Simulation summary

BaPb3 (Pm-3m, cubic)
functional: PBE
magnetization M: 0.0 μB per atom

CaRh2Si2 (I4/mmm, tetragonal)
functional: r2SCAN
magnetization M: 0.0 μB per atom

B2Cd2IrRe (P-3m1, trigonal)
functional: r2SCAN+rVV10
magnetization M: 0.0 μB per atom

AsRh3Te3 (Cm, monoclinic)
functional: PBE
magnetization M: 0.0 μB per atom

Co2Ni4Ge3 (P63/mcm)
functional: r2SCAN
magnetization M: 0.0 μB per atom

F6SnZn (R-3, rhombohedral)
functional: rev-vdW-DF2
magnetization M: 0.0 μB per atom

Cl2O5W2 (C2/m, monoclinic)
functional: r2SCAN+D4
magnetization M: 0.0 μB per atom

CaCl2O4Ti2 (I4/mmm, tetragonal)
functional: rev-vdW-DF2
magnetization M: 0.0 μB per atom

As2Ni2Ra (I4/mmm, tetragonal)
functional: r2SCAN
magnetization M: 0.0 μB per atom

ZrRe53 (P-6m2)
functional: PBEsol
magnetization M: 0.0 μB per atom

Cs2Cu7Se4Te2 (P4mm, tetragonal)
functional: r2SCAN
magnetization M: 0.0 μB per atom

LaGdAl2O6 (R32)
functional: r2SCAN
remark: the magnetic order is undecided
magnetization M: 0.7 μB per atom

BaPt3Sr2 (Cmcm, orthorhombic)
functional: r2SCAN+rVV10
magnetization M: 0.0 μB per atom

quartz-type GaO4P
functional: r2SCAN
magnetization M: 0.0 μB per atom

As2Fe2Pb (Pm, monoclinic)
functional: r2SCAN
magnetization M: 0.0 μB per atom

BrCl2In3 (Cm, monoclinic)
functional: r2SCAN
magnetization M: 0.0 μB per atom